First-principles data

## Ir [Fm-3m], solute W on the (111) surface, unreconstructed, with the B step (close-packed, with a triangular microfacet), on the vicinal (332) surface with terraces 12.5 Å wide, one W per 8.1 Å of step
PBEsol results
remark: the same calculation in r2SCAN+rVV10 missed its lab check
step-edge binding energy Eb (most favourable terrace site to most favourable step site, positive for attraction to the step): 0.44 eV
change in step formation energy per unit length when W moves from a terrace site to a step site: -54 meV/Å
log10 of the step-to-terrace site occupancy ratio (most stable site of each, dilute Boltzmann estimate at 25 °C): 7.4
log10 of the step-to-terrace site occupancy ratio (most stable site of each, dilute Boltzmann estimate at 200 °C): 4.6
log10 of the step-to-terrace site occupancy ratio (most stable site of each, dilute Boltzmann estimate at 400 °C): 3.3

## rutile stannic oxide [P42/mnm], Sb-Al pair (Sb_Sn–Al_Sn), charge +1, spin 1/2, about C1 symmetry, nucleus: Sn with 6 O at 2.06 to 2.11 Å, 3.67 Å from the atom with the most spin
DD-PBE0 on HSE06 geometries results
remark: the isotropic part lacks core polarization
a_iso(¹¹⁹Sn): 18.2 MHz
¹¹⁹Sn dipolar hyperfine coupling T (A∥ = a_iso + 2T): -0.45 MHz

## rutile GeO2 [P42/mnm], K on Ge's site
DD-RSH-CAM results
K–O nearest-neighbour bond length for charge -2: 2.13 Å
distance of the K atom from the lattice site, charge -2: 0.37 Å
K–O nearest-neighbour bond length for charge -3: 2.19 Å
distance of the K atom from the lattice site, charge -3: 0.15 Å

## Ni substituting for W at the Σ9 (114)[1-10] symmetric tilt grain boundary in bcc W, 0.21 nm² of GB area per Ni atom, stretched perpendicular to the GB plane at 0 K, in-plane lattice parameters fixed, bicrystal of 34 sites, 4.5 Å minimum width, GBs 13 Å apart, strain measured from the undoped bicrystal length, tension taken as positive
RPBE results
remark: not fully relaxed
normal stress under 18% tensile strain: 14.5 GPa

## unsupported 12-cation-layer (011) slab cleaved from ferroelectric o-Hf0.5Zr0.5O2 (Pca21), polarization along the c axis, alternating Hf/Zr layers, OH⁻ added to the positive side and H⁺ to the negative side, 1 of each per 37 Å² surface cell
r2SCAN+rVV10 results
remark: not checked against measurements; the bare film is only metastable; sensitive to the arrangement of H
shift in bulk-based ionization potential from the bare-slab value (averaged over both surfaces): 0.27 eV

## Pca21 HfO2 with S replacing 1.56% of the anions, lowest unconstrained ferroelectric switching pathway identified for 32 f.u., Hf32O63S supercell, zero external stress
LDA results
remark: not checked against measurements
ferroelectric switching barrier: 46.8 meV per formula unit

## niobium monoarsenide [I41md], freestanding 1.13 nm (112) film, 10-atomic-layer slab with inequivalent surfaces, ordered Cl overlayer adsorbed on the Nb-terminated top at a coverage of 3.2 atoms nm⁻², current in the [11-1] direction at 300 K
r2SCAN results
remark: not checked against measurements; magnetic here, unlike the bulk, perhaps spuriously; functionals differ widely on its moments; very sensitive to the Fermi level
G_ball/W: 0.616 G₀/nm
ballistic conductance per unit cross-sectional area: 0.0421 ×10¹⁵ S/m²
(G_bal/A)/(G_bal/A)_bulk: 1.42
ratio of electrical conductivity to that of the bulk for a common constant relaxation time: 0.667
majority-spin fraction of the ballistic conductance: 86 %
ballistic conductance normalized to the clean-film value in the same crystallographic direction: 0.581

## GaMe3 adsorbed on GaN(10-10), with one F on each top Ga and one H on each top N, non-dissociative adsorption, θ = 1.01 nm⁻²
ωB97M-V//r2SCAN+rVV10 results
remark: not checked against measurements; at best metastable, as a reacted form is lower in r2SCAN+rVV10
adsorption energy E_ads (negative = exothermic): -0.87 eV

## Si(110), with one H on each top Si atom, etch step (*Si)(*SiH)2Si(NH2) + HF(g) → (*Si)(*SiH)SiF(NH2) + *SiH2 (HF breaking the Si-Si chain bond), 1.25 nm² cell
HSE06-D3(BJ)//r2SCAN+rVV10 results
remark: not checked against measurements
binding energy of the reactant to the surface (negative if bound): -0.51 eV
ΔE_rxn from isolated reactants to product: 0.04 eV
ΔEr for the best of the sites examined (separated reactants to product): -0.01 eV

## TMS-functionalized α-cristobalite SiO2(101) with 2.4 O-TMS and 2.4 OH per nm², O atom (in a molecule with no bond to the surface; bonded to H and C; accepting an H bond from O, donating an H bond to O) of intact adsorbed BuOH, adsorption density 0.61 nm⁻²
PBEsol ΔSCF on r2SCAN+rVV10 geometries results
remark: its lab check passed, but had no case like this; one of several forms of this termination
O 1s core-level binding energy (CLBE, from the surface's pre-adsorption vacuum level, aligned to one measured peak): 537.49 eV
O 1s chemical shift referenced to the substrate's own O 1s line: 0.26 eV

## SiHCl2 adsorbed on the Si-terminated Mo3Si(110) surface precovered with 8.9 Si atoms/nm², slab cell with a surface area of 1.35 nm²
rev-vdW-DF2 results
net Bader charge of the adsorbate: -0.05 e
adsorption-induced work function change: 0.10 eV
top harmonic vibrational frequency of the adsorbed species: 2148 1/cm

## CH3C(CH)O on the mixed cobalt/silicon-terminated CoSi2 (110) surface
rev-vdW-DF2 results
remark: this method missed its lab check
ΔEf (vs. CH4(g), H2O(g), H2(g)): 2.07 eV

## AlH adsorbed on Al/Ru-terminated RuAl(110)
r2SCAN+rVV10//rev-vdW-DF2 results
remark: the same calculation in rev-vdW-DF2 missed its lab check; the slab's lower magnetic state isn't used
ΔEf vs. Al(s) and H2(g): -1.39 eV

## amorphous InGaZnO4 slab bearing 6.9 OH per square nanometer of surface, band of the bend of OH bonded to Ga and In (mixed with the bend of OH bonded to two Zn; the 3rd highest in wavenumber of 4 such; one mode per cell) at the reacting site before the step O-H* + MoO2Cl2 → O-MoO2Cl* + HCl, 1.2 nm² per periodic cell
r2SCAN+rVV10 results
remark: one small patch, and a learned potential made the glass
relative weight of the specified vibration in the band: 79 %

## rhodium monosilicide [P213], B20 structure, shear strain on (001) in the [100] direction, with all other stresses relaxed
RPBE results
τ_true at shear strain γ = 17.5%: 10.7 GPa
τ_true at shear strain γ = 21%: -11.9 GPa

## lanthanum interstitial in amorphous ZrSiO4, mean of per-cell minimum-energy sites
PBEsol on r2SCAN geometries results
remark: not checked against measurements; a learned potential made the glass; charge or spin leaves the guest in some cells
(+2/+3) charge transition level above the VBM: 2.93 eV

## gas-phase protolysis TaH3Cp2 + HI → TaH2Cp2I + H2
transition-state theory with Eckart tunneling on r2SCAN-D4//ωB97X-D3(BJ) results
remark: the same calculation in ωB97M-V missed its lab check on rates
log₁₀ of the second-order rate constant (cm³ molecule⁻¹ s⁻¹) in the infinite-pressure limit at 100 °C: -19.3
log₁₀ of the second-order rate constant (cm³ molecule⁻¹ s⁻¹) in the infinite-pressure limit at 200 °C: -17.9
log₁₀ of the second-order rate constant (cm³ molecule⁻¹ s⁻¹) in the infinite-pressure limit at 300 °C: -16.9
log₁₀ of the second-order rate constant (cm³ molecule⁻¹ s⁻¹) in the infinite-pressure limit at 400 °C: -16.2

## one Ru adatom at the triangular-microfaceted B step of the Re(0001) surface
transition-state theory on r2SCAN+rVV10 results
remark: this method missed its lab check on barriers
per-path rate constant for adatom hopping on the terrace at 25 °C: 41000 s⁻¹
per-path rate constant for adatom hopping on the terrace at 100 °C: 1.7e+06 s⁻¹
per-path rate constant for adatom hopping on the terrace at 250 °C: 1.1e+08 s⁻¹
per-path rate constant for adatom hopping on the terrace at 400 °C: 1.2e+09 s⁻¹

## the gas-phase protolysis AlH(CH3)2 + HN(CH3)2 → Al(N(CH3)2)(CH3)2 + H2
ωB97M-V//ωB97X-D3(BJ) results
reaction enthalpy ΔHr (298 K): -86.6 kJ/mol
reaction Gibbs free energy (T = 100 °C, p = 1 bar): -64.8 kJ/mol
reaction Gibbs free energy (T = 200 °C, p = 1 bar): -59.4 kJ/mol
reaction Gibbs free energy (T = 300 °C, p = 1 bar): -54.2 kJ/mol
reaction Gibbs free energy (T = 400 °C, p = 1 bar): -49.3 kJ/mol

## gas-phase dissociation PdCl2(cod)⁻ (rearranged) → PdCl(cod) + Cl⁻, cod: 1,5-cyclooctadiene
ωB97M-V//ωB97X-D3(BJ) results
remark: not checked against measurements
dissociation energy (T = 0 K): 1.36 eV

## Ru(0001) + 1/4 ML O (hcp hollows, 2×2), band of the umbrella of CH3 bonded to Al and Ru (one mode per cell) at the reacting site after the step AlMe3 → AlMe2* + Me*, 1.0 nm² per periodic cell
r2SCAN+rVV10 results
remark: not checked against measurements; the product may have lower forms
IR intensity per cell with the field normal to the surface: 1.0 km/mol

## an extra Si atom in amorphous Mo2C, relaxed from the largest voids, mean over sites
PBEsol on r2SCAN geometries results
remark: not checked against measurements; a learned potential made the glass
incorporation energy with respect to bulk Si: 0.20 eV

## an N dangling bond (backed by two Si and one Ga) near the interface of Si3N4 on the polar faces of Al0.25Ga0.75N, 1.3 Å into the amorphous Si3N4 from interface 1, the metal face, (0001), of Al0.25Ga0.75N against Si3N4
HSE06 results
remark: one site in one model; the carrier is trapped on other atoms nearby; involves a charge at which the stack's own anions bond to each other; this method missed its lab check
+1/0 CTL relative to the Al0.25Ga0.75N VBM: 1.20 eV

## wurtzite-structure AlN containing 16.7 at.% magnesium and 16.7 at.% zirconium relative to total cations, (0001) film, -3% biaxial strain, Al32Mg8Zr8N48 SQS cell, homogeneous polarization switching via the h-BN-like structure
r2SCAN results
remark: the same calculation in r2SCAN+rVV10 missed its lab check; real films switch at far lower fields
intrinsic coercive field for forward switching, from the steepest slope of the energy path: 38.0 MV/cm
Ec,int from the path's maximum slope, backward direction: 37.4 MV/cm